DFT-r2SCAN predicts that ScIrPdZn (F-43m, cubic) has a unscreened plasma energy of free electrons of 4.22 eV, a lowest plasmon of 13.08 eV, a plasmonic quality −ε1/ε2 at 633 nm of 0.52, a sunlight absorbed by an opaque piece of 36 %, a daylight through a 10 nm film of 33 % and a mean interband ε2 from 800 to 2500 nm of 54. r²SCAN shifted to the HSE06 gap + SOC predicts that Bi2ScRhO6 (P21/c) has a refractive index at 589 nm (along c) of 2.73, a refractive index at 589 nm (along b) of 2.74 and a refractive index at 589 nm (perpendicular to the bc plane) of 2.80. DFT-HSE06 predicts that Rb2Cu2MnTe4 (C2/m, monoclinic) has a theoretical band gap of 0.00 eV. DFT-r2SCAN predicts that NbFe2Ni8 (C2/m, monoclinic) has an elastic constant (C11) of 329 GPa, an elastic constant (C12) of 175 GPa, an elastic constant (C13) of 117 GPa, an elastic constant (C22) of 274 GPa, an elastic constant (C23) of 170 GPa and an elastic constant (C33) of 324 GPa.